DFT results

triclinic Li3Cr3FeO8 (No. 2) by PBE+U → theoretical gap between filled and empty bands at the mesh's k-points, which can be wider than the band gap (0 if under 0.1 eV) 0.83 eV